First-principles data

[r2SCAN+rVV10] bare low-quartz SiO2(0001) closed by Si-O-Si bridges, band of the rock of CH3 bonded to N (mixed with the antisymmetric deformation of CH3 bonded to N; the highest in wavenumber of 4 such; one mode per cell) at the reacting site after the step SiMe3(NMe2) → SiMe3* + NMe2*, supercell cross-section 1.4 nm² (remark: not checked against measurements; the product may have lower forms): infrared intensity (per cell, field normal to the surface) = 23 km/mol